{"formula": "Ba2OSe", "sg": "Pnma", "xc": "r²SCAN+rVV10", "formation energy [eV/atom]": -2.6}
{"formula": "Mn3Sn2S2", "sg": "R-3m", "xc": "r²SCAN", "remark": "the magnetic order is undecided", "largest atomic moment [μB]": 3.43, "magnetisation [T]": 0.87, "size of the spin polarisation at Fermi level [%]": 50, "lead of parallel spins over the best other order [meV per magnetic atom]": 2}
{"formula": "Ti2AlO", "sg": "P63/mmc", "case": "spin-orbit: if heavy", "xc": "r²SCAN with the coupling to phonons", "Sommerfeld coefficient γ in r2SCAN, with any correction for spin-orbit coupling [mJ/(mol K²)]": 8.01}
{"formula": "Ga2AlP3", "sg": "P3m1", "xc": "a thermal average over PBEsol's bands (fitted to HSE06's, with spin-orbit coupling)", "holes' conductivity mass on HSE06's bands [mₑ]": 0.565}